First-principles data

Q: What does HSE06+D3(BJ) give for triclinic C₁₀H₆Cl₂AuI₄N₂ in No. 2 (under biaxial strain of -2% in the (001) plane)?
A: The N(E) within ~0.4 eV of EF is 0.112 states/eV per atom, the E(ε) − E(0) is 0.686 meV/atom and the average in-plane normal stress (+ tensile, − compressive) is -0.318 GPa.

Task: estimate the OFR2 result for hexagonal Ge2 Ni3 Ta1 in No. 194.
Answer: N(E) within ~0.4 eV of EF 0.581 states/eV per atom

Task: estimate the rVV10 result for triclinic Hf1 Se2 Ta2 Te6 Ti1 in No. 1.
Answer: N(E) within ~0.4 eV of EF 0.583 states/eV per atom

Q: What does hybrid DFT (HSE06) give for trigonal Al1 As1 Ga5 N5 in No. 156?
A: The N(E) within ~0.4 eV of EF is 0.050 states/eV per atom.